Calculated properties

DD-PBE0 run on Cl on O's site in amorphous In-Ga-Zn oxide (In:Ga:Zn = 3:2:1) (remark: a learned potential made the glass; not checked against measurements; a lower hop is often missed; one hop doesn't show how mobile it is; the sites that gave a value needn't be typical) finished: standard deviation over sites of the lowest single-hop barrier (charge +1, Cl moves to another place) = 1.15 eV
HISS run on substitutional H on an O site in amorphous tin zinc oxide (Sn/Zn = 1/2) (remark: a learned potential made the glass; not checked against measurements) finished: standard deviation over sites of the lowest single-hop barrier (charge +1, from H on metal to a hydroxyl) = 0.27 eV, standard deviation over sites of the lowest single-hop barrier (charge +1, H moves among the metals) = 0.61 eV